DFT-PBE run on ordered Ca₀.₅Ba₀.₅SnO₃ (space group P4/mmm, No. 123) (remark: doubtful) finished: hole mass (harmonic mean over directions) = 1.077 m_e
DFT-PBE run on AgCuSn₈ (space group C222, No. 21) finished: formation energy = 0.03 eV per atom